Crystal & Symmetry & Case & Method & Result \\
\hline
Ni$_{3}$Se$_{4}$Tl$_{2}$ & Fmmm & for T = 300 K & DFT (r2SCAN) & lattice thermal conductivity 0.63 W/(m K); isotopically pure lattice thermal conductivity 0.64 W/(m K); lattice thermal conductivity in 100 nm grains 0.60 W/(m K); lattice thermal diffusivity 0.36 mm²/s; isochoric heat capacity 1.74 MJ/(m³ K); heat capacity weighted anharmonic linewidth percent of frequency 6.1 \\
CoP$_{2}$ & P2$_{1}$/c & for T = 600 K & DFT (r2SCAN) & lattice thermal conductivity (a) 24 W/(m K); lattice thermal conductivity (b) 29 W/(m K); lattice thermal conductivity (c) 26 W/(m K) \\